reaction Ti(N(CH3)2)(NH3)(Cp)* → Ti(NH3)(Cp)* + N(CH3)2* on N/Ti-terminated TiN(100)
functional: rev-vdW-DF2
remark: a lower path, on which other bonds change too, may exist
Ti-N distance in the transition state (breaking bond): 3.04 Å
magnitude of the transition state's imaginary frequency (rigid slab): 151 cm-1
net Bader charge on the adsorbate in the transition state: 0.02 e
zero-point correction to the forward barrier: -0.05 eV

reaction Ti(N(CH3)2)* + H* → Ti* + HN(CH3)2* on Si-terminated C49-TiSi2(021) (axes a < c < b)
functional: rev-vdW-DF2
Ti-N distance in the transition state (breaking bond): 3.48 Å
N-H distance in the transition state (forming bond): 1.59 Å
magnitude of the transition state's imaginary frequency (rigid slab): 923 cm-1
net Bader charge on the adsorbate in the transition state: 0.13 e
zero-point correction to the forward barrier: -0.04 eV